{"compound": "V_O–H complex near the a-Al₂O₃/a-InGaZnO₄ interface", "system": "distance from interface 2 into the amorphous InGaZnO₄: 2.5 Å", "method": "DFT-HSE06", "remark": "one site in one model; a nearby site is lower; a lower state of another sort isn't counted; a lower structure may be missing; the passivant doesn't stay bonded at the defect; includes a wider rearrangement of the stack; its depth differs with its charge; not checked against measurements", "binding energy (positive if bound) relative to interstitial H 4.7 Å into the amorphous InGaZnO4 (Fermi level at the VBM of amorphous InGaZnO4) [eV]": 0.56}